Relaxed structures from a DFT study of interstitial Cl in MgZn7Se8 (F-43m)

They can include metastable forms and reference structures, such as a clean host or a free molecule. Learned potentials proposed many of the starting structures, and made any amorphous part.

A periodic cell (ClMg4Se32Zn28, net moment 1 μB), relaxed in HSE06 with forces of up to 0.13 eV/Å left:
65
Lattice="0 11.4043 0 -11.4043 0 0 0 0 11.4043" pbc="T T T"
Zn -2.807 2.859 0.011
Zn -11.352 5.725 0.003
Mg -5.736 5.693 0.032
Zn -8.557 8.566 0.013
Se -4.289 1.314 1.432
Se -7.378 4.275 1.446
Cl -4.297 4.341 1.379
Se -1.245 4.278 1.448
Se -9.99 7.188 1.439
Se -7.152 9.994 1.442
Se -9.967 1.408 1.467
Se -4.263 7.328 1.485
Se -1.448 9.967 1.46
Zn -5.791 2.891 2.821
Zn -8.568 0 2.876
Zn -11.341 2.836 2.889
Zn -8.644 5.73 2.885
Zn -2.81 5.719 2.866
Zn -5.754 8.611 2.907
Zn -0.007 8.587 2.864
Zn -2.85 11.381 2.875
Se -1.433 1.438 4.284
Se -7.18 1.467 4.262
Se -9.965 4.257 4.316
Se -7.155 7.136 4.288
Se -1.453 7.199 4.272
Se -9.986 9.99 4.3
Se -4.256 9.971 4.287
Se -4.293 4.295 4.405
Mg -5.735 0.014 5.708
Zn -0.017 0.012 5.715
Zn -2.853 2.845 5.736
Zn -8.567 2.857 5.729
Zn -5.737 5.739 5.749
Mg -0.007 5.735 5.72
Zn -8.565 8.562 5.721
Zn -2.861 8.574 5.728
Se -9.988 1.43 7.139
Se -7.152 4.29 7.138
Se -1.45 4.264 7.149
Se -4.292 7.165 7.142
Se -1.426 9.985 7.146
Se -4.259 1.436 7.156
Se -9.951 7.172 7.176
Se -7.172 9.964 7.168
Zn -5.755 2.817 8.514
Zn -0.011 2.871 8.539
Zn -2.846 5.734 8.522
Zn -8.569 0.007 8.568
Zn -2.861 0.002 8.557
Zn -8.556 5.719 8.57
Zn -5.731 8.566 8.566
Zn -0.01 8.554 8.573
Se -4.264 4.242 9.801
Se -1.452 1.459 9.93
Se -9.992 4.289 9.943
Se -7.152 1.435 9.992
Se -1.433 7.132 9.994
Se -7.162 7.167 9.966
Se -9.956 9.953 9.958
Se -4.289 9.989 9.963
Mg -0.015 0.004 11.397
Zn -8.649 2.838 11.396
Zn -2.843 8.599 11.391
Zn -5.736 11.377 11.391

A periodic cell (ClMg4Se32Zn28, charge -1), relaxed in HSE06:
65
Lattice="0 11.4043 0 -11.4043 0 0 0 0 11.4043" pbc="T T T"
Zn -2.891 2.878 0.009
Zn -11.368 5.724 0.004
Mg -5.678 5.68 0.043
Zn -8.562 8.556 0.01
Se -4.284 1.249 1.432
Cl -4.319 4.313 1.41
Se -1.257 4.283 1.443
Se -9.997 7.181 1.439
Se -7.182 9.994 1.438
Se -9.968 1.42 1.469
Se -7.385 4.267 1.454
Se -4.261 7.378 1.47
Se -1.417 9.971 1.464
Zn -5.717 2.892 2.825
Zn -8.57 0.009 2.875
Zn -11.361 2.844 2.88
Zn -8.633 5.733 2.883
Zn -2.893 5.71 2.85
Zn -5.736 8.631 2.886
Zn -0.01 8.574 2.874
Zn -2.845 11.358 2.877
Se -7.176 1.481 4.246
Se -1.436 1.437 4.288
Se -9.967 4.257 4.302
Se -7.14 7.142 4.287
Se -1.472 7.185 4.255
Se -9.985 9.991 4.302
Se -4.254 9.969 4.302
Se -4.285 4.29 4.477
Mg -5.733 0.02 5.703
Zn -0.019 0.016 5.71
Zn -8.571 2.855 5.717
Mg -0.009 5.742 5.706
Zn -8.557 8.557 5.715
Zn -2.856 8.571 5.721
Zn -2.845 2.848 5.774
Zn -5.729 5.729 5.771
Se -9.986 1.425 7.139
Se -7.181 4.289 7.136
Se -4.287 7.182 7.137
Se -1.422 9.988 7.143
Se -4.256 1.421 7.161
Se -1.417 4.264 7.157
Se -9.952 7.178 7.178
Se -7.172 9.96 7.169
Zn -5.736 2.838 8.496
Zn -2.843 5.731 8.499
Zn -8.557 0.012 8.571
Zn -2.858 0.004 8.561
Zn -0.011 2.856 8.554
Zn -8.56 5.717 8.577
Zn -5.724 8.558 8.572
Zn -0.019 8.553 8.576
Se -4.26 4.255 9.749
Se -1.469 1.47 9.943
Se -9.999 4.289 9.948
Se -9.953 9.952 9.95
Se -4.288 9.991 9.949
Se -7.141 1.438 9.987
Se -1.44 7.139 9.992
Se -7.157 7.157 9.975
Mg -0.01 0.015 11.388
Zn -8.639 2.84 11.394
Zn -2.844 8.63 11.403
Zn -5.731 11.357 11.4

A periodic cell (ClMg4Se32Zn28, net moment 1 μB), relaxed in HSE06 with forces of up to 0.10 eV/Å left:
65
Lattice="0 11.4043 0 -11.4043 0 0 0 0 11.4043" pbc="T T T"
Zn -2.832 2.881 0.023
Mg -5.752 5.729 0.02
Zn -5.694 11.38 0.033
Se -8.066 4.752 0.737
Se -4.182 1.358 1.43
Se -1.403 4.299 1.441
Se -4.176 7.202 1.423
Se -10.101 7.289 1.406
Se -7.105 9.955 1.435
Se -1.447 9.986 1.447
Se -9.972 1.397 1.484
Cl -5.793 4.498 2.132
Zn -8.73 5.819 2.832
Zn -5.651 8.525 2.846
Zn -8.501 11.388 2.847
Zn -11.399 2.854 2.86
Zn -2.834 5.723 2.88
Zn -0.037 8.653 2.893
Zn -2.801 11.367 2.889
Zn -5.231 2.58 3.231
Se -9.939 4.243 4.25
Se -7.097 7.073 4.229
Se -1.374 1.401 4.307
Se -7.117 1.475 4.253
Se -1.429 7.193 4.267
Se -4.233 9.946 4.267
Se -9.918 9.99 4.288
Se -3.993 4.258 4.546
Mg -5.673 0.011 5.712
Zn -8.508 2.887 5.715
Mg -11.383 5.716 5.703
Zn -5.66 5.669 5.711
Zn -8.495 8.513 5.664
Zn -2.832 8.559 5.728
Zn -11.347 11.387 5.716
Zn -2.662 2.771 5.889
Se -9.934 1.437 7.109
Se -4.267 7.143 7.131
Se -9.913 7.169 7.139
Se -7.134 9.949 7.108
Se -1.401 9.995 7.132
Se -4.223 1.438 7.198
Se -7.098 4.287 7.154
Se -1.395 4.311 7.231
Zn -0.022 2.801 8.507
Zn -11.379 8.55 8.531
Zn -5.671 8.603 8.525
Zn -8.522 11.38 8.508
Zn -5.675 2.863 8.575
Zn -8.535 5.729 8.57
Zn -2.879 5.721 8.591
Zn -2.828 11.392 8.582
Se -10.077 4.287 9.863
Se -7.122 7.24 9.895
Se -9.934 9.97 9.914
Se -7.099 1.384 9.957
Se -1.452 1.465 9.961
Se -4.26 4.262 9.99
Se -1.423 7.16 9.958
Se -4.262 9.999 9.985
Zn -8.724 2.647 11.243
Zn -0.015 5.733 11.39
Zn -8.552 8.568 11.377
Zn -2.82 8.59 11.395
Mg -11.401 11.391 11.383

A periodic cell (ClMg4Se32Zn28, charge +1), relaxed in DD-RSH-CAM:
65
Lattice="0 11.4043 0 -11.4043 0 0 0 0 11.4043" pbc="T T T"
Zn -2.809 2.906 0.028
Mg -5.915 5.596 0.026
Zn -2.894 8.528 0.05
Zn -5.588 11.328 0.05
Zn -8.468 2.11 0.052
Se -8.473 4.455 0.124
Zn -0.079 5.889 0.054
Se -4.209 1.441 1.441
Se -1.361 4.318 1.429
Se -4.297 7.074 1.403
Se -9.97 7.26 1.451
Se -1.494 9.925 1.491
Se -7.057 9.97 1.457
Se -10.034 1.226 1.567
Cl -6.57 4.5 2.116
Zn -11.359 2.88 2.838
Zn -2.829 5.737 2.839
Zn -2.798 0.021 2.9
Zn -8.644 5.864 2.949
Zn -5.613 8.526 2.857
Zn 0 8.627 2.91
Zn -8.464 11.321 2.934
Zn -5.37 2.707 3.146
Se -9.886 4.243 4.238
Se -7.103 1.46 4.282
Se -1.361 1.469 4.296
Se -7.07 7.153 4.303
Se -1.421 7.16 4.256
Se -9.948 10.002 4.33
Se -4.205 9.96 4.263
Se -4.08 4.309 4.427
Zn -11.36 0.042 5.725
Mg -5.62 0.023 5.723
Zn -8.478 2.889 5.734
Mg -11.375 5.693 5.683
Zn -5.645 5.711 5.728
Zn -8.49 8.589 5.685
Zn -2.798 8.569 5.714
Zn -2.684 2.871 5.834
Se -9.893 1.443 7.145
Se -4.217 7.142 7.136
Se -9.961 7.237 7.066
Se -7.067 9.944 7.111
Se -1.395 10.031 7.124
Se -4.191 1.49 7.18
Se -7.083 4.315 7.163
Se -1.328 4.3 7.286
Zn -8.445 5.934 8.419
Zn -11.4 8.58 8.528
Zn -5.598 8.61 8.543
Zn -8.516 11.306 8.486
Zn -2.794 0.041 8.571
Zn -11.343 2.764 8.585
Zn -5.646 2.892 8.576
Zn -2.864 5.719 8.617
Se -10.078 4.632 9.798
Se -6.967 1.23 9.876
Se -7.076 7.268 9.93
Se -9.934 9.956 9.934
Se -1.405 1.473 10.013
Se -4.275 4.277 10.031
Se -1.457 7.216 9.968
Se -4.181 9.997 9.984
Zn -8.502 8.612 11.393
Mg -0.053 11.289 11.4

A periodic cell (ClMg4Se32Zn28, net moment 1 μB), relaxed in DD-RSH-CAM with forces of up to 0.16 eV/Å left:
65
Lattice="0 11.4043 0 -11.4043 0 0 0 0 11.4043" pbc="T T T"
Zn -2.8 2.862 0.018
Zn -11.347 5.727 0.001
Mg -5.74 5.69 0.038
Zn -8.555 8.566 0.012
Se -4.288 1.322 1.434
Se -7.381 4.28 1.441
Cl -4.301 4.342 1.377
Se -1.24 4.278 1.449
Se -9.991 7.192 1.44
Se -7.153 9.994 1.443
Se -9.972 1.4 1.461
Se -4.267 7.318 1.481
Se -1.442 9.974 1.453
Zn -5.794 2.896 2.814
Zn -8.566 0.002 2.878
Zn -11.336 2.833 2.891
Zn -8.648 5.733 2.888
Zn -2.804 5.714 2.861
Zn -5.757 8.61 2.91
Zn -0.01 8.587 2.865
Zn -2.848 11.382 2.877
Se -1.432 1.439 4.282
Se -7.17 1.464 4.265
Se -9.971 4.263 4.325
Se -7.158 7.134 4.288
Se -1.451 7.19 4.276
Se -9.986 9.99 4.301
Se -4.263 9.975 4.293
Se -4.293 4.293 4.394
Mg -5.734 0.015 5.707
Zn -0.017 0.013 5.715
Zn -2.851 2.843 5.733
Zn -8.564 2.855 5.727
Zn -5.739 5.739 5.746
Mg -0.007 5.737 5.719
Zn -8.565 8.563 5.722
Zn -2.86 8.573 5.727
Se -9.988 1.43 7.139
Se -7.152 4.29 7.139
Se -1.446 4.271 7.143
Se -4.294 7.165 7.142
Se -1.426 9.985 7.147
Se -4.266 1.432 7.151
Se -9.957 7.166 7.171
Se -7.166 9.971 7.161
Zn -5.758 2.814 8.516
Zn -0.014 2.869 8.538
Zn -2.842 5.737 8.522
Zn -8.569 0.006 8.568
Zn -2.861 0.004 8.558
Zn -8.554 5.721 8.571
Zn -5.734 8.565 8.566
Zn -0.009 8.553 8.574
Se -4.268 4.246 9.815
Se -1.449 1.454 9.939
Se -9.993 4.288 9.938
Se -7.155 1.435 9.994
Se -1.432 7.129 9.996
Se -7.154 7.159 9.975
Se -9.962 9.957 9.964
Se -4.289 9.989 9.963
Mg -0.014 0.005 11.395
Zn -8.652 2.835 11.393
Zn -2.839 8.6 11.389
Zn -5.737 11.379 11.392

A periodic cell (ClMg4Se32Zn28, charge -1), relaxed in DD-RSH-CAM with forces of up to 0.16 eV/Å left:
65
Lattice="0 11.4043 0 -11.4043 0 0 0 0 11.4043" pbc="T T T"
Zn -2.898 2.886 0.014
Zn -11.368 5.724 0.006
Mg -5.671 5.674 0.048
Zn -8.557 8.553 0.008
Zn -2.847 8.627 0.004
Se -4.285 1.257 1.434
Se -7.368 4.279 1.446
Cl -4.319 4.314 1.417
Se -1.266 4.281 1.445
Se -9.994 7.184 1.439
Se -7.185 9.993 1.441
Se -9.975 1.41 1.459
Se -4.273 7.361 1.464
Se -1.407 9.978 1.455
Zn -5.717 2.894 2.819
Zn -2.894 5.709 2.847
Zn -8.568 0.013 2.878
Zn -11.359 2.845 2.879
Zn -8.629 5.731 2.883
Zn -5.735 8.629 2.886
Zn -0.012 8.572 2.876
Zn -2.845 11.358 2.877
Se -1.44 1.443 4.287
Se -7.162 1.473 4.254
Se -9.974 4.265 4.311
Se -7.134 7.135 4.282
Se -1.466 7.173 4.264
Se -9.984 9.989 4.304
Se -4.265 9.977 4.31
Se -4.288 4.288 4.458
Mg -5.732 0.021 5.7
Zn -0.02 0.017 5.709
Zn -8.567 2.857 5.714
Mg -0.007 5.743 5.703
Zn -8.552 8.554 5.714
Zn -2.86 8.569 5.718
Zn -2.85 2.853 5.771
Zn -5.726 5.726 5.766
Se -9.982 1.427 7.137
Se -7.183 4.292 7.137
Se -1.408 4.272 7.145
Se -4.292 7.184 7.139
Se -1.424 9.982 7.141
Se -4.264 1.412 7.151
Se -9.959 7.171 7.168
Se -7.163 9.967 7.158
Zn -5.736 2.839 8.494
Zn -2.844 5.731 8.497
Zn -8.555 0.01 8.571
Zn -2.858 0.007 8.561
Zn -0.014 2.856 8.554
Zn -8.558 5.721 8.579
Zn -5.73 8.557 8.574
Zn -0.018 8.551 8.577
Se -4.27 4.265 9.758
Se -9.997 4.288 9.948
Se -4.287 9.991 9.949
Se -7.14 1.442 9.989
Se -1.468 1.468 9.957
Se -7.143 7.14 9.987
Se -1.445 7.137 9.995
Se -9.959 9.959 9.96
Mg -0.011 0.017 11.387
Zn -8.635 2.843 11.398
Zn -5.732 11.358 11.402

A periodic cell (ClMg4Se32Zn28, net moment 1 μB), relaxed in DD-RSH-CAM:
65
Lattice="0 11.4043 0 -11.4043 0 0 0 0 11.4043" pbc="T T T"
Zn -2.834 2.884 0.024
Mg -5.753 5.732 0.023
Zn -5.695 11.378 0.035
Se -8.054 4.748 0.73
Se -4.186 1.36 1.426
Se -1.405 4.3 1.443
Se -4.182 7.201 1.414
Se -10.102 7.291 1.409
Se -7.107 9.95 1.437
Se -1.442 9.991 1.438
Se -9.979 1.389 1.483
Cl -5.795 4.505 2.13
Zn -8.724 5.817 2.83
Zn -5.65 8.526 2.846
Zn -8.5 11.389 2.847
Zn -11.399 2.856 2.86
Zn -2.845 5.721 2.878
Zn -0.041 8.655 2.899
Zn -2.803 11.366 2.886
Zn -5.232 2.589 3.231
Se -7.095 7.07 4.227
Se -1.375 1.4 4.304
Se -7.114 1.47 4.258
Se -9.943 4.25 4.255
Se -1.428 7.181 4.27
Se -9.915 9.989 4.29
Se -4.24 9.952 4.274
Se -3.986 4.259 4.555
Mg -5.677 0.01 5.711
Zn -8.508 2.889 5.713
Mg -11.382 5.719 5.701
Zn -5.662 5.667 5.708
Zn -8.493 8.51 5.664
Zn -2.832 8.558 5.727
Zn -11.347 11.386 5.716
Zn -2.655 2.767 5.898
Se -9.931 1.437 7.109
Se -4.269 7.141 7.127
Se -9.917 7.161 7.135
Se -7.13 9.954 7.101
Se -1.402 9.994 7.133
Se -4.233 1.43 7.192
Se -7.1 4.288 7.156
Se -1.386 4.324 7.229
Zn -0.023 2.799 8.507
Zn -11.377 8.549 8.531
Zn -5.667 8.606 8.52
Zn -8.521 11.38 8.509
Zn -5.673 2.865 8.574
Zn -8.532 5.73 8.573
Zn -2.882 5.72 8.591
Zn -2.828 11.394 8.582
Se -10.078 4.287 9.864
Se -7.111 7.239 9.898
Se -9.94 9.976 9.921
Se -7.092 1.382 9.955
Se -1.448 1.46 9.969
Se -4.27 4.269 10
Se -1.421 7.158 9.956
Se -4.263 10 9.985
Zn -8.729 2.639 11.237
Zn -0.012 5.732 11.392
Zn -8.55 8.566 11.376
Zn -2.818 8.591 11.391
Mg -11.4 11.391 11.383
